Sc₅RuAl₄ [P4/mmm, tetragonal] was studied in SevenNet-0 (machine-learned potential) (remark: without LO-TO splitting), where its highest-frequency Γ mode without LO–TO splitting equals 225 1/cm.

SnGeBi4Te8 [P2/m] was studied in rVV10 (remark: without LO-TO splitting), where its highest-frequency Γ mode without LO–TO splitting equals 135 1/cm.

Pd₂Si [Fm-3m, cubic] was studied in PBEsol (remark: without LO-TO splitting), where its highest-frequency Γ mode without LO–TO splitting equals 325 1/cm.

Within PBEsol, BaPb₄Se₅ [Immm, orthorhombic] (remark: without LO-TO splitting) is found to have a highest-frequency Γ mode without LO–TO splitting of 170 1/cm.

Within SevenNet-l3i5 (machine-learned potential), marcasite-type PtBi₂ (remark: without LO-TO splitting) is found to have a highest-frequency Γ mode without LO–TO splitting of 133 1/cm.

Within SevenNet-l3i5+D3(BJ) (machine-learned potential), SnP₂O₆F₂ [P-3, trigonal] (remark: without LO-TO splitting) is found to have a highest-frequency Γ mode without LO–TO splitting of 1056 1/cm.

Within SevenNet-l3i5 (machine-learned potential), Li₂ZnSi [F-43m, cubic] (remark: without LO-TO splitting) is found to have a highest-frequency Γ mode without LO–TO splitting of 368 1/cm.

Y₂NiP [Amm2, orthorhombic] was studied in WC (remark: without LO-TO splitting), where its highest-frequency Γ mode without LO–TO splitting equals 286 1/cm.

SrGeN₂ [P2₁/c, monoclinic] was studied in PBEsol (remark: without LO-TO splitting), where its highest-frequency Γ mode without LO–TO splitting equals 828 1/cm.

MnAlSi [I4mm, tetragonal] was studied in r2SCAN (remark: without LO-TO splitting), where its highest-frequency Γ mode without LO–TO splitting equals 512 1/cm.

Within AM05, Sr₅CaZn₆ [Cmmm, orthorhombic] (remark: without LO-TO splitting) is found to have a highest-frequency Γ mode without LO–TO splitting of 163 1/cm.

Ta₃CSe₃ [R-3, rhombohedral] was studied in rVV10 (remark: without LO-TO splitting), where its highest-frequency Γ mode without LO–TO splitting equals 584 1/cm.